We ran r2SCAN on ordered PbS0.5Te0.5 (R3m) and found that its volume per atom is 32.3 Å^3/atom.

We ran SevenNet-0 (machine-learned potential) on Ni5Pd (P-3m1) and found that its volume per atom is 11.7 Å^3/atom.

When rubidium trichlorostannate (RbSnCl3) (P21/m) is calculated with MACE-MPA-0+D3(BJ) (machine-learned potential), the volume per atom is 32.6 Å^3/atom.

When InTi5 (Amm2) is calculated with MACE-MPA-0 (machine-learned potential), the volume per atom is 18.0 Å^3/atom.

We ran r2SCAN on Cu4NaS3Se (P3m1) and found that its volume per atom is 17.3 Å^3/atom.

When Ta2Au (Fmmm) is calculated with r2SCAN, the volume per atom is 17.6 Å^3/atom.

We ran PET-OMAD-S (machine-learned potential) on ordered CdS0.5Se0.5 (R3m) and found that its volume per atom is 26.4 Å^3/atom.

We ran PET-OMat-S (machine-learned potential) on AlAs2Hf4Zr2 (Amm2) and found that its volume per atom is 19.9 Å^3/atom.

We ran PBEsol on Al2CaTe4 (I422) and found that its volume per atom is 30.3 Å^3/atom.

We ran r2SCAN on SSc8 (P-62m) and found that its volume per atom is 22.8 Å^3/atom.

When GaMnNi6 (P-6m2) is calculated with PBEsol, the volume per atom is 10.9 Å^3/atom.

We ran rev-vdW-DF2 on Ca2LaN2 (C2/m) and found that its volume per atom is 21.9 Å^3/atom.